DFT results

PBEsol ΔSCF on r2SCAN geometries gives an arsenic–hydrogen defect pair (As_Ge–Hᵢ) in Ge (at the measured lattice, charge 0, atom: Ge with 1 H at 1.60 Å, 3 Ge at 2.42 Å and 1 As at 3.05 Å, 1.6 Å from the defect) (remark: such values missed their lab check; one k-point can split like atoms by about 0.3 eV) a binding-energy shift of the Ge 2p photoemission peak from its position in the defect-free material of -0.23 eV.